## cubic VC
r2SCAN results
enthalpy of formation: -0.59 eV per atom
expt.: formation enthalpy = -100 kJ/mol (NaCl-type)

## Pt3NiAl4 (R3)
MACE-MPA-0 (machine-learned potential) results
enthalpy of formation: -0.95 eV per atom

## ordered Ge0.5Sn0.5O2 (I41md)
MS2 results
remark: doubtful: it includes the strain energy of another functional's geometry
enthalpy of formation: -1.71 eV per atom

## GaAlO3 (R-3)
PBEsol results
enthalpy of formation: -2.54 eV per atom

## cubic Fe3O4
PBE results
remark: doubtful: it includes the strain energy of another functional's geometry
enthalpy of formation: -1.36 eV per atom
expt.: formation enthalpy = -1118 kJ/mol (cubic)

## Cs2TiWBr6 (P-3m1)
PET-MAD-S 1.6 (machine-learned potential) results
enthalpy of formation: -1.27 eV per atom

## LaSc5Al2O12 (Cm)
PBEsol results
enthalpy of formation: -3.42 eV per atom

## MoRe3 (P63/mmc)
PBEsol results
enthalpy of formation: 0.13 eV per atom